At the DD-r2SCAN + one-dimensional multiphonon theory with HSE06 coupling level, Cr on Zr's site in monoclinic ZrO2 (P21/c) (net spin 0 μB at charge +2 and 1 μB at charge +1) (remark: the same atoms are lower as another defect; the spin is unsure; a lower electronic state was found; the host also self-traps holes; such values missed their lab check badly, and real capture can be far faster) shows a σp (direct multiphonon, 300 K, q = +1) of 2.5e-19 cm².
According to r2SCAN + Boltzmann transport with a constant relaxation time, SrAl2 (#74) (structure optimized with r2SCAN, axes chosen so that b > c > a) (remark: this method missed its lab check on Hall coefficients for a constant mean free path; a component's sign depends on the scattering that is assumed; so anisotropic that a polycrystal's value can lie far from the mean) has a weak-field ordinary Hall coefficient at 295 K with the magnetic field along the a axis of 6.71 ×10⁻¹⁰ m³/C, an ordinary low-field Hall coefficient RH for B ∥ b at 295 K (negative for electrons) of 21.9 ×10⁻¹⁰ m³/C, a low-field ordinary Hall coefficient RH at 295 K for B ∥ c of 9.16 ×10⁻¹⁰ m³/C and a directional mean of the ordinary Hall coefficient for ωcτ ≪ 1 at 295 K (RH < 0 for electrons) of 12.6 ×10⁻¹⁰ m³/C.
According to r2SCAN ΔSCF on r2SCAN+rVV10 geometries, a surface Ni atom (bonded to 6 Si, and to Si of the adsorbate; 1.3 Å below the adsorbate-free surface's top heavy atom) beside reacted SiH2 (split into SiH (on Ni and Si) and H (on Ni)) on bare NiSi(010), in the setting Pnma, whose b is the shortest axis (coverage 0.89 per nm²) (remark: its lab check passed, but had no case like this; the thin slab distorts; the surface is metastable, as it has a lower form; other products may be lower) has a Ni 2p3/2 CLS relative to the substrate component of -0.33 eV, a Ni 2p3/2 CLS in the initial-state approximation, relative to the substrate peak of -0.24 eV and a final-state relaxation term in BE(Ni 2p3/2) − BE(substrate Ni 2p3/2) of -0.09 eV.
According to B2GP-PLYP-D3(BJ)//ωB97X-D3(BJ), the gas-phase dissociative electron attachment e⁻ + ZnH(SH) → ZnH⁻ + SH (remark: not checked against measurements) has a thermochemical threshold at 0 K of 2.89 eV.
According to RPBE on rescaled PBEsol geometries, the step running along the [1-10] direction on the (110) facet of WSi2 (C11b structure, unreconstructed, one layer high, from the vicinal (2 2 -1) surface with terraces 15.6 Å wide, lowest-energy edge termination in PBEsol at midway chemical potentials, whose least coordinated atom is Si with 5 neighbours, with 1 more Si atom per period than the crystal and its terraces would have) (remark: rough, as it depends on the slab's thickness; such dipoles came out smaller than the few measured ones) has a step-induced dipole moment μ per edge repeat (μ > 0 lowers the work function) of -0.103 D.
According to RPBE, Cu self-diffusion along the Σ13 (320)[001] symmetric tilt grain boundary in fcc Cu (remark: the same calculation in r2SCAN missed its lab check) has a migration activation energy of Cu monovacancies along [001] of 0.39 eV and an energy barrier for migration of copper self-interstitials parallel to [001] of 0.44 eV.
At the r2SCAN-D4//ωB97X-D3(BJ) level, the gas-phase dissociative ionization e⁻ + MgEt(OH) → Mg(OH) + C2H5⁺ + 2 e⁻ (remark: not checked against measurements) shows a thermochemical threshold at 0 K of 10.38 eV.
At the r2SCAN+rVV10 level, the W_i defect in As2Se3 (#12) shows a Bader charge of the W atom in charge state +5 of 1.40 e, a Bader charge of the W atom in charge state +4 of 1.32 e, a Bader charge of the W atom in charge state +2 of 1.19 e, a Bader charge of the W atom in charge state 0 of 1.08 e and a Bader charge of the W atom in charge state -2 of 1.15 e.
At the rev-vdW-DF2 level, the elementary step MoO(OH)* + H* → MoO* + H2O* on β-Mo2N(001) with mixed Mo/N termination (remark: this method puts whole depositions too far uphill) shows a reaction energy with each species adsorbed separately of 2.01 eV.
According to HSE06+D3(BJ)//r2SCAN+rVV10, the Rh_n cluster (n = 2) adsorbed on a 1T-phase SnS2 monolayer (before reaction with the surface) (remark: the same calculation in r2SCAN+rVV10 missed its lab check; rests on an intact structure that is metastable against reacting with the surface; the flat form isn't level) has an energy of the heaped or upright form less the flat-lying form of 0.78 eV.
According to DFT-r2SCAN, an O atom (bonded to 4 Ga; 3.40 Å from the defect) at interstitial H (charge +1; as a hydroxyl; nearest metals Ga at 2.3 Å, Ga at 2.6 Å, Ga at 2.7 Å, Ga at 2.8 Å and Ga at 2.9 Å) in am-Ga2O3 (remark: such values missed their lab check; a learned potential made the glass; includes a lasting rearrangement of the glass) has an oxygen-17 quadrupolar coupling C_Q of 2.09 MHz and a η (EFG) of 0.41.
At the LAK on r2SCAN geometries level, an H atom (neighbours Ga at 1.62 Å (which has 3 O), In at 1.95 Å (5 O); nearest O at 2.51 and 2.65 Å; H at 2.10 Å) at an O vacancy holding two H (charge 0; as two H on metals; the missing O was bonded to 2 In and 2 Ga; nearest metals Ga at 2.1 Å, In at 2.1 Å, Ga at 2.2 Å, In at 2.5 Å and Ga at 3.3 Å) in amorphous In-Ga oxide (In:Ga = 3:1) (remark: such values missed their lab check, which had only other elements; a learned potential made the glass) shows a C_Q(²H) of 0.097 MHz and a η (EFG) of 0.02.
According to r2SCAN+rVV10, the band of the umbrella of CH3 bonded to C (3 modes per cell) at the reacting site after the step AsH2C(CH3)3(g) → AsHC(CH3)3* + H* (at two bonded surface atoms (bare Al and bare As)) on clean AlAs(110) (1.4 nm² cell) (remark: the product may have lower forms) has a harmonic wave number of the lowest-energy mode in the band of 1371 1/cm and a highest harmonic normal-mode frequency within the band of 1406 1/cm.
According to r2SCAN on r2SCAN+rVV10 geometries, an N atom (in N2; bonded to N, and to Ru of the surface) of reacted N2O (split into N2 (on Ru) and O (on Al and Ru)) on clean RuAl(110) surface (areal coverage of 1.00 per square nanometer) (remark: other products may be lower) has a Bader effective charge of nitrogen in the ground state of -0.56 e, a Bader charge on N in the core-hole state, including the charge of the hole of -0.80 e and a Bader electron gain ΔN of the adsorbate in response to core ionization (overestimates the transferred charge) of 0.91.
According to RPBE//r2SCAN+rVV10, the etch step *HfF5 + *O + HF(g) + HF(g) → *HfF5-F + *O-H + HF(g) (HF splitting its H-F bond over HfF5 and O, with a second HF as the proton's relay) on a-HfO2 surface, F surface density 6.7 nm⁻² (at a site where one Hf atom starts bonded to F at 1.89, F at 2.06, F at 2.09, F at 2.15, F at 2.16, O at 1.96 Å, 1.19 nm² cell) (remark: not checked against measurements; one patch of a glass that a learned potential made; one site of one small amorphous model; the surface is metastable, as it has a lower form) has a coadsorption energy of the two molecules before reaction (negative = bound) of -0.56 eV, a ΔE (separated reactants → separated products) of -0.18 eV, a reaction energy from the separated reactants to the separated products, at the best site found of -0.21 eV and an energy change from the separated reactants to the products as adsorbed, desorption not included of -0.77 eV.
At the DFT-r2SCAN level, C on O's site in a stack of monoclinic HfO2(001) between TaC(001) electrodes (1.3 Å from the electrode's outer plane at interface 1, at a site bonded to 2 Hf + 1 Ta, 7.5×10¹³ per cm²) (remark: one site in one model; the defect moves or rebonds away from this site) shows a number of electrons donated to the metal gate by the defect, Bader partitioning of -0.13, a length of the C atom's shortest bond, to C of 1.39 Å and a Bader charge on C of -1.18 e.
At the PBE0-D3(BJ)//ωB97X-D3(BJ) level, the gas-phase EI fragmentation pathway ZnCl(NiPr2) + e⁻ → [ZnCl]⁺ + NiPr2 + 2e⁻ (remark: not checked against measurements) shows a thermochemical threshold at 0 K of 11.85 eV.
At the transition-state theory on optB88-vdW//r2SCAN+rVV10 level, the reaction O-H* + AlMe2(OiPr) → O-AlMe2* + iPrOH (AlMe2(OiPr) = isopropoxodimethylaluminium) at a full inhibitor layer of bis(dimethylamino)dimethylsilane (bound by SiMe2(NMe2)2 + H* → SiC4H12N* + C2H7N; 2.1 per nm²) on amorphous SiO2 film surface with an areal OH density of 4.1/nm² (1.45 nm² slab cell, gas phase at 10 Pa) (remark: not checked against measurements; from a constrained structure, not a true saddle; one patch of a glass that a learned potential made; the slab has a lower form; the top may be a constrained point on the way into the layer; with estimated vibrations) shows an Arrhenius activation energy at 250 °C, relative to the adsorbed state of 0.64 eV, a log k (base 10, k in s⁻¹) for the surface reaction from the adsorbed state at 250 °C of 6.9, a lg(k_rev/s⁻¹), T = 250 °C of 7.0 and a log10 of the reactive sticking probability at 250 °C of -0.7.
According to HSE06 ΔSCF on r2SCAN+rVV10 geometries, an I atom (in HfI3; bonded to Hf, and to Al of the surface; one of 3 alike) of reacted HfI4 (split into HfI3 (on Al and O) and I (on Al)) on bare α-Al2O3(0001) (coverage 0.73 per nm²) (remark: its lab check passed, but had no case like this; other products may be lower) has a BE(I 3d5/2) relative to E_vac of the surface prior to adsorption (single-line experimental calibration) of 625.71 eV.
According to PW6B95-D3(BJ)//ωB97X-D3(BJ), gas-phase silyl group transfer between TiCl4 and SiH2Cl2 producing Ti(SiHCl2)Cl3 and HCl (remark: not checked against measurements) has an enthalpy of the singlet transition state relative to the separated reactants at 298 K of 184.0 kJ/mol.
At the HSE06 on r2SCAN geometries level, an O atom (bonded to 2 In and 1 Ga at 1.83 to 2.09 Å) in a-In–Ga–Zn–O with cation ratio In:Ga:Zn = 2:1:2 (non-defective cell, melt-quench realization 3) (remark: such values missed their lab check; a learned potential made the glass) shows an oxygen-17 quadrupolar coupling C_Q of 5.69 MHz.
At the DFT-r2SCAN level, N on O's site in amorphous InGaZnO4 of low density (5.53 g/cm³) (at an O site originally bonded to Ga at 1.87 Å, In at 2.11 Å, In at 2.24 Å, In at 2.42 Å) (remark: a learned potential made the glass; not checked against measurements, and a related check on crystals missed; one site in one model; includes a lasting rearrangement of the glass) shows a (+1/-1) charge transition level above the VBM of 0.84 eV.
According to DFT-r2SCAN, Li/B co-doped zinc-blende ZnO (16.7% Li and 16.7% B, as fractions of cation sites) (fully relaxed Zn32Li8B8O48 supercell, one special quasi-random structure) (remark: not checked against measurements) has an a of 4.407 Å.
At the r2SCAN+rVV10 level, a Ru monomer at a close-packed step on W(110) (remark: this method missed its lab check on barriers; the slab's magnetism may be an artefact) shows a diffusion barrier for hops on the terrace above the step of 0.954 eV, a hop barrier for an adatom attached at the step's foot, moving along the step of 0.693 eV, a barrier for adatom descent by rolling over the step edge, from the upper-edge site of 1.527 eV, an Ehrlich–Schwoebel barrier for hopping (step-descent saddle energy minus terrace saddle energy) of 0.928 eV, an exchange barrier for interlayer transport down the step, measured from the upper-edge site of 1.618 eV and a ΔEES for the exchange mechanism, ETS(descent) − ETS(terrace) of 1.018 eV.